Calculated properties

According to rev-vdW-DF2, the reaction H2* → 2 H* on Mo(321) precovered with 7.2 Br per nm² (1.11 nm² cell) has a H-H distance in the transition state (breaking bond) of 1.17 Å, a magnitude of the transition state's imaginary frequency (rigid slab) of 932 cm-1, a net Bader charge on the adsorbate in the transition state of -0.36 e and a zero-point correction to the forward barrier of -0.10 eV.

According to rev-vdW-DF2, H2* → 2 H* on Si-terminated Mo3Si(110) at 8.9 Si nm⁻² precoverage (1.35 nm² cell) (remark: DFT didn't follow the whole path) has a H-H distance in the transition state (breaking bond) of 0.77 Å, a magnitude of the transition state's imaginary frequency (rigid slab) of 459 cm-1, a net Bader charge on the adsorbate in the transition state of -0.03 e and a zero-point correction to the forward barrier of 0.02 eV.